Calculated properties

In₃Ag₄ (I4/mmm) by r2SCAN -> width of hyperbolic range 0.00 eV, mean interband ε2 from 800 to 2500 nm 52
Ir2AuBe3 (P4/mmm) by r2SCAN -> width of hyperbolic range 0.00 eV, mean interband ε2 from 800 to 2500 nm 24
Zn₅Ag₂Cu (I4/mmm) by r2SCAN -> width of hyperbolic range 0.00 eV, mean interband ε2 from 800 to 2500 nm 18
In₂AgIr₂Mg₅ (P4/mbm) by r2SCAN -> width of hyperbolic range 0.00 eV, mean interband ε2 from 800 to 2500 nm 44
CuPd₄Mg₅ (P4/mmm) by r2SCAN -> width of hyperbolic range 0.00 eV, mean interband ε2 from 800 to 2500 nm 26
LaPdIn (Pnma) by r2SCAN -> width of hyperbolic range 0.00 eV, mean interband ε2 from 800 to 2500 nm 38
Sc2Au4Zn3 (C2/m) by r2SCAN -> width of hyperbolic range 0.00 eV, mean interband ε2 from 800 to 2500 nm 46
Y5PTe5 (C2/m) by r2SCAN+rVV10 -> width of hyperbolic range 0.00 eV, mean interband ε2 from 800 to 2500 nm 3.7
MoVTa (P4/nmm) by r2SCAN -> width of hyperbolic range 0.00 eV, mean interband ε2 from 800 to 2500 nm 41
Cu₃ScY₂ (P4/mmm) by r2SCAN -> width of hyperbolic range 0.00 eV, mean interband ε2 from 800 to 2500 nm 31
VNi4Pt3 (I4/mmm) by r2SCAN -> width of hyperbolic range 0.00 eV, mean interband ε2 from 800 to 2500 nm 83
Th₅GeSe₄ (Immm) by r2SCAN+rVV10 -> width of hyperbolic range 0.00 eV, mean interband ε2 from 800 to 2500 nm 28